DFT results

## TiCu2Al (No. 10)
DFT-HSE06 results
remark: doubtful: it includes the strain energy of another functional's geometry
E_form: -0.02 eV atom⁻¹